First-principles data

formula	space group	case	theory	result
rubidium silver iodide RbAgI2	I-4m2	-	hybrid DFT (HSE06)	theoretical smallest direct gap 3.264 eV; hole mass (harmonic mean over directions) 0.706 m_e
RbNaTeBr6 (11-20)	P312	d_slab = 11.0 Å	DFT-PBEsol	theoretical smallest direct gap 0.822 eV